Simulation summary

According to a fit to the RPA's screening (on r²SCAN's bands), chalcopyrite MgSiP2 [I-42d] has an inverse screening radius of 1.20 Å⁻¹. According to a fit to the RPA's screening (on r²SCAN's bands), beta-Cd3TeO6 has an inverse screening radius of 1.40 Å⁻¹.